First-principles data

When Ga8PdMg2 [No. 123] is calculated with r2SCAN, the formation energy is -0.1 eV/atom. We ran r²SCAN shifted to the HSE06 gap on PdAg2P2O7 [No. 15] and found that its refractive index at long wavelengths is 1.85, its electronic permittivity is 3.44, its refractive index at 589 nm is 1.91, its birefringence at long wavelengths is 0.058, its birefringence at 589 nm is 0.072 and its Abbe number is 19.